{"compound": "Ag₂CuPd₃O₆", "space_group": "P2/m, #10", "method": "SevenNet-0 (machine-learned potential)", "lowest optical-branch frequency at the BZ center (negative for an imaginary mode) [cm^-1]": 61.49}